Calculated properties

HSE06 predicts that the (100) facet of RhTi7 in Immm (4.6 Å film) has a theoretical E_gap of 0.00 eV.
revTPSS gives Cs2HOCl in P2_1/m a theoretical E_gap of 3.94 eV.